Simulation summary

[G0W0@r2SCAN] ZnAl2O4 spinel in Fd-3m, gap: G0W0: theoretical least direct gap by G0W0, before the exciton = 7.28 eV